Calculated properties

r2SCAN on r2SCAN+rVV10 geometries predicts that an unsupported 6-cation-layer (001) slab cleaved from ferroelectric o-HfO2 (Pca21) (polar axis along c, 2 H2O adsorbed on each surface and 1 H⁺ transferred from the positive to the negative surface per 26 Å² cell) (remark: not checked against measurements; sensitive to the arrangement of H) has a vacuum level step across the film (positive-polarization side minus negative-polarization side) of 0.75 eV. r2SCAN on r2SCAN+rVV10 geometries predicts that an unsupported 6-cation-layer (001) slab cleaved from ferroelectric o-Hf0.5Zr0.5O2 (Pca21) (c as the polar axis, Hf layers alternating with Zr layers, 26 Å² surface cell with 2 H2O added to each side and 1 H⁺ removed from the positive side and placed on the negative side) (remark: not checked against measurements; sensitive to the arrangement of H) has a vacuum level step across the film (positive-polarization side minus negative-polarization side) of 0.53 eV. LDA on r2SCAN+rVV10 geometries predicts that an unsupported 2-cation-layer (111) slab cleaved from ferroelectric o-ZrO2 (Pca21) (polar axis along c, 4 H2O adsorbed on each surface and 1 H⁺ transferred from the positive to the negative surface per 46 Å² cell) (remark: not checked against measurements; some molecules are loosely bound and turn easily; sensitive to the arrangement of H) has a vacuum level step across the film (positive-polarization side minus negative-polarization side) of 0.63 eV.